rock-salt PbTe [Fm-3m], In substituting for Pb, 1 in 16; DFT-PBE (remark: doubtful); total magnetization of the cell 0.291 μ_B; max. atomic spin moment m_s 0.035 μ_B
monoclinic NbVO₅ [Cm, #8], (010) slab, 9.2 Å thin film; DFT-r2SCAN; CBM depth below vacuum 4.93 eV
ilmenite-type LiTaO₃; HSE06@PBE; computed band gap 6.23 eV; vs experiment: LiTaO3 (R3c): band gap = 4.7 eV
CsK3Na4Se4 [P-43m]; RPBE (remark: doubtful: it includes the strain energy of another functional's geometry); mixing energy relative to KNaSe and CsNaSe in the F4̄3m structure 7.087 meV/atom
monoclinic Ni₄Pt₂GeSi₅ [Pm, #6]; DFT-PBE; crystallographic density D_x 8.861 g cm⁻³; mean NN distance 2.368 angstrom; unit cell dimension a 5.809 angstrom; unit-cell edge length b 3.368 angstrom; unit-cell edge length c 8.043 angstrom; interaxial angle β in the conventional cell 93.55 deg
tetragonal BaCuCoAs₂ [I4̄m2, #119]; DFT-PBE; N(E) within ~0.2 eV of E_F 0.826 states/eV per atom; spin polarisation in the vicinity of the Fermi level -23.28 %; max. atomic spin moment m_s 0.703 μ_B
Zr2Pt3S3Se7 [P3m1]; DFT (LDA) (remark: doubtful: it includes the strain energy of another functional's geometry); formation energy -0.83 eV per atom
Pb3SnTi2O9 [P1], neutral O vacancy (site 2 of 6), 45-atom cell, from the pure elements; DFT (LDA) (remark: doubtful: it relaxed to a cell whose proportions differ from the given one's by over 8%); E_form 3.49 eV
monoclinic YTaO₄ [P2₁, #4], (100) slab, 15.3 Å thin film; HSE06@PBE; computed band gap 4.76 eV; vs experiment: YTaO4 (phase not stated): optical gap = 5.1 eV (undoped, absorption and luminescence spectra)
InBiSb₄Se₆Te₃, 2D sheet; PBE+D3(BJ) (remark: doubtful: it includes the strain energy of another functional's geometry); alloy formation energy referenced to the corresponding Bi₂Sb₄Se₆Te₃ and In₂Sb₄Se₆Te₃ sheets 2.752 meV/atom
InGaScAlO6 [R3]; MACE-MPA-0 (machine-learned potential); Debye temperature from elastic constants 581.7 K
Sr2AuC [Cmcm]; DFT-PBEsol; formation energy 0.23 eV per atom